Computed values

- α-cristobalite SiO2(101) with 4.9 single silanols per nm², band of the O-H stretch of weakly hydrogen-bonded OH bonded to Hf and Si (one mode per cell) at the reacting site after the step O-HfBr3* + NH3 → O-HfBr2(NH2)* + HBr (earlier: HfBr4 binds at O-H and loses Br as HBr), 1.6 nm² cell: r2SCAN+rVV10 (remark: the product may have lower forms) average interatomic distance in the bonds that stretch 0.971 angstrom, axial component of the bond's Cartesian interatomic force constant 45.5 eV/Å², hydrogen-bonded H···Br separation 2.69 angstrom